PBEsol predicts that WPt$_{6}$Al$_{6}$ in Cm, monoclinic ((001) biaxial strain, ε = -2%) has a unit cell dimension a of 10.16 Å, a b of 7.546 Å, a c-axis lattice parameter of 6.524 Å, a ρ of 12.45 g/cm³, an avg. NN distance r$_{NN}$ of 2.528 Å and a min. W–1NN distance of 2.628 Å.

PET-MAD-S 1.6+D3(BJ) (machine-learned potential) gives an ultrathin sheet of W$_{2}$MoS$_{4}$Se$_{2}$ (biaxial in-plane strain ε = +2%) a total energy per atom referenced to zero strain of 12.69 meV/atom and a mean in-plane stress (σ$_{xx}$ + σ$_{yy}$)/2 (negative in compression) of 3.264 N/m.

PET-OMat-S (machine-learned potential) predicts that FePtNi$_{6}$ in P4/mmm, tetragonal has a lowest zone-center optical phonon frequency (negative if imaginary) of 115.8 cm-1.

PBEsol gives HgZn$_{2}$SeTe$_{2}$ in P3m1, trigonal (under 6 GPa) (remark: without LO-TO splitting) a highest Γ-point phonon frequency of 219 cm-1.

PBEsol gives Cu$_{3}$Se$_{2}$ in P$\bar{4}$2$_{1}$m, tetragonal a density of states within about 0.2 eV of the Fermi energy of 0.827 states/eV per atom.

PBE+D3(BJ) gives stannic fluoride (SnF$_{4}$) in P2/c, monoclinic a F-site bond distance averaged over the first neighbor shell of 2.042 Å.

PBE predicts that ScBN$_{2}$ in P3m1, trigonal (remark: doubtful) has a conduction-band effective mass of 0.94 m_0.

MACE-MPA-0 (machine-learned potential) gives GeSi2O6 in C222 (+3.6% biaxial strain in the (100) plane, other dimensions held) a total energy per atom referenced to zero strain of 29.88 meV/atom and an average of the two in-plane principal stresses (tension taken as positive) of 8.416 GPa.